clean GaN(0001)-2×2 with Ga adatoms, neutral P atom on N's site, 1.05 nm² cell
functional: r2SCAN+rVV10
remark: this method missed its lab check
E_seg(6→2), negative = favourable: -1.31 eV

H-terminated 4H-SiC(0001), neutral P atom on C's site, cell area 0.98 nm²
functional: r2SCAN+rVV10
remark: this method missed its lab check; a state is metallic, and so sensitive to the k-mesh
segregation energy from the sixth atomic layer to the second atomic layer (negative if favourable): -0.63 eV
segregation energy from the sixth atomic layer to the fourth atomic layer (negative if favourable): -0.11 eV

clean (2×2)-reconstructed GaAs(111)B surface, neutral Al atom on Ga's site, 1.66 nm² supercell
functional: ωB97M-V//r2SCAN+rVV10
remark: r2SCAN+rVV10 missed its lab check
E_seg(6→2), negative = favourable: 0.00 eV
segregation energy from layer 6 to layer 4, negative if favorable: -0.01 eV

bare GaN(0001)-2×2 surface with Ga adatoms, neutral C atom on N's site, 1.05 nm² supercell
functional: HSE06-D3(BJ)//r2SCAN+rVV10
remark: r2SCAN+rVV10 missed its lab check; the polar slab has an unscreened field
E_seg(6→2), negative = favourable: -0.60 eV
segregation energy from layer 6 to layer 4, negative if favorable: -0.32 eV

H-covered 4H-SiC(000-1), neutral B atom on Si's site, 0.98 nm² supercell
functional: r2SCAN+rVV10
remark: this method missed its lab check
E_seg(6→2), negative = favourable: -0.34 eV
segregation energy from layer 6 to layer 4, negative if favorable: -0.01 eV

H-covered 4H-SiC(000-1), neutral Al atom on Si's site, 0.98 nm² supercell
functional: r2SCAN+rVV10
remark: this method missed its lab check
E_seg(6→2), negative = favourable: 0.18 eV
segregation energy from layer 6 to layer 4, negative if favorable: -0.03 eV

H-terminated 4H-SiC(000-1), neutral As atom on Si's site, cell area 0.98 nm²
functional: r2SCAN+rVV10
remark: this method missed its lab check; a state is metallic, and so sensitive to the k-mesh; a structure isn't fully relaxed
segregation energy from the sixth atomic layer to the second atomic layer (negative if favourable): 0.25 eV

H-terminated GaN(000-1), neutral Si atom on Ga's site, θ(H) = 3/4, in-plane cell area 1.05 nm²
functional: HSE06-D3(BJ)//r2SCAN+rVV10
remark: r2SCAN+rVV10 missed its lab check; its electronic state is in doubt; the polar slab has an unscreened field
E_seg(6→2), negative = favourable: -0.19 eV
segregation energy from layer 6 to layer 4, negative if favorable: -0.02 eV